We ran r²SCAN+rVV10 on a-Si-Al-O (cation ratio Si:Al = 77:23) (remark: a learned potential made the glass; the cells have voids) and found that its harmonic heat capacity (500 K) is 0.979 J/(g K) and its harmonic heat capacity (600 K) is 1.04 J/(g K).
When a-Te-Ge-S (26 at.% Ge and 25 at.% S, balance Te) is calculated with r²SCAN+rVV10 (remark: a learned potential made the glass), the harmonic heat capacity (500 K) is 0.272 J/(g K) and the harmonic heat capacity (600 K) is 0.274 J/(g K).
When a-SiB<sub>0.639</sub> (mass density 2.450 g cm⁻³) is calculated with r²SCAN+rVV10 (remark: a learned potential made the glass), the harmonic heat capacity (500 K) is 1.01 J/(g K) and the harmonic heat capacity (600 K) is 1.05 J/(g K).
When amorphous niobium titanium gallium oxide (Nb<sub>0.58</sub>Ti<sub>0.27</sub>Ga<sub>0.15</sub>O<sub>2.215</sub>) is calculated with r²SCAN+rVV10 (remark: a learned potential made the glass), the harmonic heat capacity (500 K) is 0.625 J/(g K) and the harmonic heat capacity (600 K) is 0.648 J/(g K).
We ran r²SCAN+rVV10 on amorphous Si23Ge11Te66 (remark: a learned potential made the glass) and found that its harmonic heat capacity (100 K) is 0.175 J/(g K), its harmonic heat capacity (150 K) is 0.205 J/(g K), its harmonic heat capacity (200 K) is 0.221 J/(g K), its harmonic heat capacity (250 K) is 0.231 J/(g K), its harmonic heat capacity (300 K) is 0.237 J/(g K) and its harmonic heat capacity (400 K) is 0.243 J/(g K).
When amorphous Ta69Si23Al8 oxide is calculated with r²SCAN+rVV10 (remark: a learned potential made the glass), the harmonic heat capacity (100 K) is 0.142 J/(g K), the harmonic heat capacity (150 K) is 0.210 J/(g K), the harmonic heat capacity (200 K) is 0.263 J/(g K), the harmonic heat capacity (250 K) is 0.305 J/(g K), the harmonic heat capacity (300 K) is 0.338 J/(g K) and the harmonic heat capacity (400 K) is 0.384 J/(g K).
When amorphous Sb45Te55 is calculated with r²SCAN+rVV10 (remark: a learned potential made the glass), the harmonic heat capacity (100 K) is 0.169 J/(g K), the harmonic heat capacity (150 K) is 0.185 J/(g K), the harmonic heat capacity (200 K) is 0.191 J/(g K), the harmonic heat capacity (250 K) is 0.194 J/(g K), the harmonic heat capacity (300 K) is 0.196 J/(g K) and the harmonic heat capacity (400 K) is 0.197 J/(g K).
We ran r²SCAN+rVV10 on amorphous 66.7SiO<sub>2</sub>–17.3B<sub>2</sub>O<sub>3</sub>–16Al<sub>2</sub>O<sub>3</sub> (mol%) (remark: a learned potential made the glass) and found that its harmonic heat capacity (500 K) is 1.03 J/(g K) and its harmonic heat capacity (600 K) is 1.10 J/(g K).
When Co-Fe-Zr metallic glass (11 at.% Fe and 11 at.% Zr, balance Co) is calculated with DFT (r2SCAN) (remark: a learned potential made the glass), the harmonic heat capacity (100 K) is 0.230 J/(g K), the harmonic heat capacity (150 K) is 0.304 J/(g K), the harmonic heat capacity (200 K) is 0.341 J/(g K), the harmonic heat capacity (250 K) is 0.360 J/(g K), the harmonic heat capacity (300 K) is 0.372 J/(g K) and the harmonic heat capacity (400 K) is 0.384 J/(g K).
We ran r²SCAN+rVV10 on a-As-S-P-Sb (32 at.% S, 9 at.% P and 9 at.% Sb, balance As) (remark: a learned potential made the glass) and found that its harmonic heat capacity (100 K) is 0.243 J/(g K), its harmonic heat capacity (150 K) is 0.305 J/(g K), its harmonic heat capacity (200 K) is 0.340 J/(g K), its harmonic heat capacity (250 K) is 0.360 J/(g K), its harmonic heat capacity (300 K) is 0.372 J/(g K) and its harmonic heat capacity (400 K) is 0.386 J/(g K).
When a-Se-Sb-Ag-Ge (20 at.% Sb, 15 at.% Ag and 15 at.% Ge, balance Se) is calculated with r²SCAN+rVV10 (remark: a learned potential made the glass), the harmonic heat capacity (100 K) is 0.208 J/(g K), the harmonic heat capacity (150 K) is 0.239 J/(g K), the harmonic heat capacity (200 K) is 0.253 J/(g K), the harmonic heat capacity (250 K) is 0.260 J/(g K), the harmonic heat capacity (300 K) is 0.264 J/(g K) and the harmonic heat capacity (400 K) is 0.269 J/(g K).
We ran DFT (r2SCAN) on Co-B-Zr metallic glass (18 at.% B and 13 at.% Zr, balance Co) (remark: a learned potential made the glass) and found that its harmonic heat capacity (100 K) is 0.222 J/(g K), its harmonic heat capacity (150 K) is 0.304 J/(g K), its harmonic heat capacity (200 K) is 0.351 J/(g K), its harmonic heat capacity (250 K) is 0.381 J/(g K), its harmonic heat capacity (300 K) is 0.400 J/(g K) and its harmonic heat capacity (400 K) is 0.423 J/(g K).
When a-Si-P-O (cation ratio Si:P = 77:23) is calculated with r²SCAN+rVV10 (remark: a learned potential made the glass), the harmonic heat capacity (500 K) is 0.964 J/(g K) and the harmonic heat capacity (600 K) is 1.03 J/(g K).
We ran r²SCAN+rVV10 on a-Al-Si-O (cation ratio Al:Si = 84:16) (remark: a learned potential made the glass) and found that its harmonic heat capacity (500 K) is 1.01 J/(g K) and its harmonic heat capacity (600 K) is 1.06 J/(g K).
We ran r²SCAN+rVV10 on amorphous bismuth lead tantalum oxide (Bi<sub>0.53</sub>Pb<sub>0.33</sub>Ta<sub>0.14</sub>O<sub>1.475</sub>) (remark: a learned potential made the glass) and found that its harmonic heat capacity (500 K) is 0.252 J/(g K) and its harmonic heat capacity (600 K) is 0.257 J/(g K).
When amorphous Ge15Se45Te40 is calculated with r²SCAN+rVV10 (remark: a learned potential made the glass), the harmonic heat capacity (100 K) is 0.192 J/(g K), the harmonic heat capacity (150 K) is 0.221 J/(g K), the harmonic heat capacity (200 K) is 0.234 J/(g K), the harmonic heat capacity (250 K) is 0.241 J/(g K), the harmonic heat capacity (300 K) is 0.246 J/(g K) and the harmonic heat capacity (400 K) is 0.250 J/(g K).
We ran r²SCAN+rVV10 on a-B<sub>0.182</sub>C<sub>0.818</sub>:H (45 at.% H, mass density 2.194 g cm⁻³) (remark: a learned potential made the glass; the glass is under strong stress) and found that its harmonic heat capacity (100 K) is 0.156 J/(g K), its harmonic heat capacity (150 K) is 0.337 J/(g K), its harmonic heat capacity (200 K) is 0.541 J/(g K), its harmonic heat capacity (250 K) is 0.758 J/(g K), its harmonic heat capacity (300 K) is 0.980 J/(g K) and its harmonic heat capacity (400 K) is 1.40 J/(g K).
When amorphous hafnium silicon barium titanium oxide (Hf<sub>0.5</sub>Si<sub>0.24</sub>Ba<sub>0.15</sub>Ti<sub>0.11</sub>O<sub>1.85</sub>) is calculated with r²SCAN+rVV10 (remark: a learned potential made the glass), the harmonic heat capacity (500 K) is 0.408 J/(g K) and the harmonic heat capacity (600 K) is 0.424 J/(g K).
We ran r²SCAN+rVV10 on amorphous hafnium strontium aluminum barium oxide (Hf<sub>0.48</sub>Sr<sub>0.22</sub>Al<sub>0.2</sub>Ba<sub>0.1</sub>O<sub>1.58</sub>) (remark: a learned potential made the glass) and found that its harmonic heat capacity (100 K) is 0.151 J/(g K), its harmonic heat capacity (150 K) is 0.216 J/(g K), its harmonic heat capacity (200 K) is 0.266 J/(g K), its harmonic heat capacity (250 K) is 0.303 J/(g K), its harmonic heat capacity (300 K) is 0.330 J/(g K) and its harmonic heat capacity (400 K) is 0.366 J/(g K).
We ran r²SCAN+rVV10 on a-Sb-Ge-S-Te (28 at.% Ge, 19 at.% S and 17 at.% Te, balance Sb) (remark: a learned potential made the glass) and found that its harmonic heat capacity (500 K) is 0.266 J/(g K) and its harmonic heat capacity (600 K) is 0.268 J/(g K).
We ran r²SCAN+rVV10 on amorphous GeTe4 (remark: a learned potential made the glass) and found that its harmonic heat capacity (500 K) is 0.212 J/(g K) and its harmonic heat capacity (600 K) is 0.212 J/(g K).
We ran r²SCAN+rVV10 on amorphous Ta53Bi47 oxide (remark: a learned potential made the glass) and found that its harmonic heat capacity (100 K) is 0.130 J/(g K), its harmonic heat capacity (150 K) is 0.178 J/(g K), its harmonic heat capacity (200 K) is 0.215 J/(g K), its harmonic heat capacity (250 K) is 0.241 J/(g K), its harmonic heat capacity (300 K) is 0.261 J/(g K) and its harmonic heat capacity (400 K) is 0.286 J/(g K).
When amorphous Hf51Al49 oxynitride with 36% N is calculated with r²SCAN+rVV10 (remark: a learned potential made the glass), the harmonic heat capacity (500 K) is 0.421 J/(g K) and the harmonic heat capacity (600 K) is 0.439 J/(g K).
When a-Al<sub>26.5</sub>Hf<sub>6.3</sub>Zr<sub>6.3</sub>Y<sub>2.9</sub>O<sub>34.7</sub>N<sub>23.2</sub> is calculated with r²SCAN+rVV10 (remark: a learned potential made the glass), the harmonic heat capacity (500 K) is 0.597 J/(g K) and the harmonic heat capacity (600 K) is 0.624 J/(g K).